DFT results

Task: estimate the r2SCAN+rVV10 result for LuAgTe2 (space group P21/m).
Answer: volumetric mass density 7.59 g cm⁻³, energy above the convex hull of competing phases 28 meV per atom and cohesive energy 4.14 eV atom⁻¹
In experiments on LuAgTe2 (trigonal, CuScS2 type, P3m1), the density is 8.06 g/cm³ (X-ray).

Q: What does r2SCAN+U give for cobalt(II) orthosilicate (Co2SiO4) (space group Fd-3m)?
A: The volumetric mass density is 5.15 g cm⁻³ and the energy above the convex hull of competing phases is 25 meV per atom.
When it is measured, the density is 5.17 g/cm³ (spinel).

Q: What does PBE give for LaZn2 (space group Imma)?
A: The volumetric mass density is 6.63 g cm⁻³, the cohesive energy is 2.52 eV atom⁻¹ and the DOS at EF is 0.94 per eV per atom.

Q: What does PBE give for La2Au2InBi (space group Pmc21)?
A: The volumetric mass density is 9.96 g cm⁻³, the energy above the convex hull of competing phases is 27 meV per atom, the cohesive energy is 4.04 eV atom⁻¹ and the DOS at EF is 0.123 per eV per atom.